Computed values

crystal; space group; theory; result
Ba₃CaPt; Pm3̄m; DFT (r2SCAN); "average Bader charge of Ba 0.94 e; average Bader charge of Ca -1.04 e; average Bader charge of Pt -1.79 e"
Sr₅PbBr₁₂; C2/m; r2SCAN+rVV10; "average Bader charge of Sr 1.59 e; average Bader charge of Pb 1.21 e; average Bader charge of Br -0.76 e"
CrVO₄; C2/m; r2SCAN+U; "average Bader charge of Cr 1.94 e; average Bader charge of V 2.34 e; average Bader charge of O -1.07 e"
(H₃O)₂SnF₆·2H₂O; P2₁/c; r2SCAN+rVV10; "average Bader charge of Sn 2.83 e; average Bader charge of O -1.24 e; average Bader charge of H 0.67 e; average Bader charge of F -0.76 e"
SrLa₅F₁₇; P1; DFT (r2SCAN); "average Bader charge of Sr 1.74 e; average Bader charge of La 2.40 e; average Bader charge of F -0.81 e"
Sc₆GeSe₅; C2/m; DFT (r2SCAN); "average Bader charge of Sc 1.60 e; average Bader charge of Ge -2.07 e; average Bader charge of Se -1.51 e"
Ba2HfTiO6; Fm-3m; DFT (r2SCAN); "average Bader charge of Ba 1.57 e; average Bader charge of Hf 2.65 e; average Bader charge of Ti 2.35 e; average Bader charge of O -1.36 e"
NbCoRhIn; F4̄3m; DFT (r2SCAN); "average Bader charge of Nb 1.18 e; average Bader charge of Co -0.26 e; average Bader charge of Rh -1.19 e; average Bader charge of In 0.28 e"
Sc₁₁Ni₄Zn₉; Cmmm; DFT (r2SCAN); "average Bader charge of Sc 1.44 e; average Bader charge of Ni -1.44 e; average Bader charge of Zn -1.13 e"
Hf₁₀Si₇; P3̄1m; DFT (r2SCAN); "average Bader charge of Hf 1.25 e; average Bader charge of Si -1.78 e"
BaCo2Al3; Cmcm; DFT (r2SCAN); "average Bader charge of Ba 1.04 e; average Bader charge of Co -1.89 e; average Bader charge of Al 0.92 e"
Sr₂NiZn₂P₃; P6₃/mmc; DFT (r2SCAN); "average Bader charge of Sr 1.41 e; average Bader charge of Ni -0.19 e; average Bader charge of Zn 0.62 e; average Bader charge of P -1.29 e"
Ta₉NbSeS₃; P4mm; r2SCAN+rVV10; "average Bader charge of Ta 0.40 e; average Bader charge of Nb 0.85 e; average Bader charge of Se -0.95 e; average Bader charge of S -1.16 e"
C₄H₁₄N₂O₁₀Te₂V₂; P1̄; r2SCAN+U+rVV10; "average Bader charge of N -1.16 e; average Bader charge of H 0.24 e; average Bader charge of V 2.27 e; average Bader charge of C 0.17 e; average Bader charge of O -1.11 e; average Bader charge of Te 2.45 e"
Y2PI2; P-3m1; r2SCAN+rVV10; "average Bader charge of Y 1.78 e; average Bader charge of P -2.11 e; average Bader charge of I -0.72 e"
Ca₄PtAu; P4/mmm; DFT (r2SCAN); "average Bader charge of Ca 1.27 e; average Bader charge of Pt -2.66 e; average Bader charge of Au -2.44 e"